First-principles data

Calculations on La2O3 (lanthanum oxide) (space group R-3) with hybrid DFT (HSE06) (remark: doubtful: it includes the strain energy of another functional's geometry) yield a ΔE relative to P-3m1 of 82.37 meV atom⁻¹.
With DFT (LDA), we obtain for GeP (germanium phosphide) (space group R-3m) (remark: doubtful: it includes the strain energy of another functional's geometry) a ΔE relative to P-3m1 of 17.69 meV atom⁻¹.